DFT results

When thermal ALD of Rh on Rh(111) from RhF6, then B2H6 (doses: 10 Pa for 2 s then 100 Pa for 10 s, with 5 s purges) is calculated with a mean-field microkinetic model on rev-vdW-DF2 (worse than guessing on published processes) (remark: this model missed its lab check; saturation is unsure, as dense layers rebuild the surface; the precursor may go on decomposing, so the real window may end far lower; the film may be impure; by-products leave only because the model's crowding weakens their binding), the atomic layer deposition window, upper temperature (scanned 50–400 °C) is 400 °C.